{"formula": "Mg4TeSeS10", "sg": "P-1", "case": "at 3 GPa", "xc": "GGA-PBEsol", "volume [A^3/atom]": 20}
{"formula": "Co2TaMg", "sg": "Fm-3m, #225", "xc": "N12", "volume [A^3/atom]": 13}
{"formula": "3C-silicon carbide", "sg": "F-43m, #216", "case": "(111) biaxial strain, ε∥ = +2%, ε⊥ = 0", "expt.": "unstrained SiC (3C, F-43m): smallest direct gap 6.0 eV (298 K)", "xc": "PBE0", "calculated lowest direct bandgap [eV]": 6.367}
{"formula": "AlFeRuRe", "sg": "F-43m, #216", "case": "in the unit cell of MnRuFeAl", "xc": "GGA-PBEsol", "remark": "doubtful", "elastic stiffness c11 [GPa]": 389.4}
{"formula": "Ti3V2Si4", "sg": "P21/c, #14", "case": "biaxially strained by -0.75% in the (001) plane", "xc": "r²SCAN", "unit-cell parameter a [angstrom]": 6.520, "unit cell dimension b [angstrom]": 6.545, "lattice constant c [angstrom]": 6.339, "volumetric mass density [g/cc]": 4.649, "average nearest-neighbor distance [angstrom]": 2.443, "shortest V–neighbor distance in the first coordination shell [angstrom]": 2.542}
{"formula": "AgMnS2", "sg": "R3m", "xc": "GGA-PBEsol", "formation energy [eV/atom]": -0.4}
{"formula": "AuNi2V2", "sg": "P4/mbm, #127", "xc": "SevenNet-l3i5 (machine-learned potential)", "lowest optical phonon frequency at Γ (imaginary shown as negative) [cm-1]": 44.90}
{"formula": "MoZrTi2S8", "sg": "P2/m, #10", "case": "uniaxially strained by -2.25% along [100], zero transverse strain", "xc": "HSE12", "net magnetization [μB per atom]": 0.2}